the Fm3̄m NiSi₂(110)/C2/c NdB₃O₆(101̄) interface was studied in r²SCAN+rVV10 with HSE06 band edges (remark: this method failed a lab check: a barrier's change between two metals on one substrate; 4f levels left out), where its Schottky barrier to the conduction band equals 4.20 eV and its Schottky barrier to the valence band equals 3.25 eV.

the β-(Al₀.₃₇₅Ga₀.₆₂₅)₂O₃/β-(Al₀.₆₂₅Ga₀.₃₇₅)₂O₃ heterojunction on β-Al₀.₂₅Ga₁.₇₅O₃(001) was studied in a dielectric-dependent hybrid with spin–orbit coupling (remark: this method failed a lab check: barrier for holes), where its ΔE_v (first layer relative to the second layer) equals 0.136 eV.